wurtzite GaN (space group P63mc), Be on Ga's site next to Mn on Ga's site, charge -1, spin 2, about Cs symmetry, nucleus: Ga with 4 N at 1.93 to 1.95 Å, 3.19 Å from the atom with the most spin, mean of 2 alike by hybrid DFT (HSE06) (remark: the isotropic part lacks core polarization) → ⁶⁹Ga isotropic hyperfine coupling 10.5 MHz, dipolar hyperfine coupling T(⁶⁹Ga) (A∥ = A_iso + 2T) 0.75 MHz
zincblende GaAs, pair made of a Ga-on-As antisite defect and a Ga-on-As antisite defect, charge -1, spin 1/2, about C1 symmetry, nucleus: Ga with 4 As at 2.44 to 2.46 Å, 6.13 Å from the atom with the most spin by hybrid DFT (HSE06) (remark: sensitive to the k-mesh; the isotropic part lacks core polarization) → ⁶⁹Ga isotropic hyperfine coupling 48.3 MHz, dipolar hyperfine coupling T(⁶⁹Ga) (A∥ = A_iso + 2T) 10.0 MHz
β-Ga2O3, pair made of Be on the Ga site and Li on the Ga site, charge -2, spin 1/2, on the Ga site with 4 O at a mean 1.84 Å and the Ga site with 6 O at a mean 2.00 Å, about C1 symmetry, nucleus: Ga with 4 O at 1.82 to 1.86 Å, 3.57 Å from the atom with the most spin by hybrid DFT (HSE06) (remark: the isotropic part lacks core polarization) → ⁶⁹Ga isotropic hyperfine coupling -7.71 MHz, dipolar hyperfine coupling T(⁶⁹Ga) (A∥ = A_iso + 2T) 0.38 MHz
cubic GaP, P-on-Ga antisite defect, charge +1, spin 1/2, about C3v symmetry, nucleus: Ga with 4 P at 2.34 to 2.39 Å, 6.14 Å from the atom with the most spin, mean of 3 alike by r2SCAN on HSE06 geometries (remark: the isotropic part lacks core polarization; in a test radical the isotropic part was over 25% off the all-electron value) → ⁶⁹Ga isotropic hyperfine coupling 45.6 MHz, dipolar hyperfine coupling T(⁶⁹Ga) (A∥ = A_iso + 2T) 2.51 MHz
sapphire (Al2O3), pair made of Ga on the Al site and Ga on the Al site, charge +1, spin 1/2, about C1 symmetry, nucleus: Ga with 6 O at 1.87 to 2.15 Å, part of the defect, 2.15 Å from the atom with the most spin by hybrid DFT (HSE06) (remark: the isotropic part lacks core polarization) → ⁶⁹Ga isotropic hyperfine coupling -17.4 MHz, dipolar hyperfine coupling T(⁶⁹Ga) (A∥ = A_iso + 2T) 0.33 MHz
InGaZnO4 (space group P2/m), Li on Zn's site next to W on In's site, Ga and Zn ordered in rows, charge +1, spin 1/2, on the In site with 6 O at a mean 2.19 Å, about C1 symmetry, nucleus: Ga with 5 O at 1.84 to 2.11 Å, 3.6 Å from the atom with the most spin by hybrid DFT (HSE06) (remark: sensitive to the k-mesh; the isotropic part lacks core polarization) → ⁶⁹Ga isotropic hyperfine coupling 26.8 MHz, dipolar hyperfine coupling T(⁶⁹Ga) (A∥ = A_iso + 2T) 1.46 MHz